Computed values

monoclinic ordered CdS0.75Te0.125Se0.125 in Pm was studied in DFT (r2SCAN), where its avg. NN distance at the Cd site (4 neighbors) equals 2.598 Å.